{"compound": "GaN", "system": "Os substitutional on Ga (Os(Ga)), charge 0, spin 1/2, about Cs symmetry, nucleus: Os with 4 N at 1.98 to 2.07 Å, part of the defect and with the most spin", "method": "DD-PBE0 on HSE06 geometries", "remark": "transition-metal guests' couplings missed their lab check; much of the isotropic part may be the PAW potential's error; the PAW potential made test molecules' isotropic parts too large; the orbital term is left out, and may be large; the isotropic part lacks core polarization", "¹⁸⁹Os HFC constant a_iso [MHz]": 13.2}